First-principles data

diffusion of the pair of substitutional Mg and a vacancy on Si sites along the (011) twin boundary in C54 TiSi2, taking a as the shortest and c as the longest cell axis / RPBE (remark: not checked against measurements) / ΔE$_{seg}$ (reference: same defect in bulk TiSi$_{2}$, negative = segregation favored) -0.73 eV
diffusion of the interstitial N along the coincidence interface of C54 TiSi2(001) with two sheets of graphene, matched at 1:4 surface cells, rotated by 0.1°, graphene strained by -2.8% and -3.4%, with a the shortest axis and c the longest / RPBE+D4 (remark: the same calculation in r2SCAN missed its lab check; an idealized interface) / ΔE$_{seg}$ (reference: same defect in bulk TiSi$_{2}$, negative = segregation favored) -1.94 eV